InGaAlP3 (Cmc21), (110) surface, 3.9 Å film by GGA-PBEsol → E$_{vac}$ − E$_{VBM}$ 5.75 eV
Ba2Mg3Al (R-3m), neutral Mg vacancy, 24-atom cell, from the pure elements by HSE (remark: doubtful: it includes the strain energy of another functional's geometry) → formation energy 0.88 eV
Cd$_2$Sn$_2$PAs$_3$ (C2) by BEEF-vdW → E$_{form}$ -0.11 eV/atom
SrZn2F6 (P-31m), (11-20) surface, 5.3 Å film by HISS (remark: doubtful: it includes the strain energy of another functional's geometry) → surface energy γ 0.47 J m-2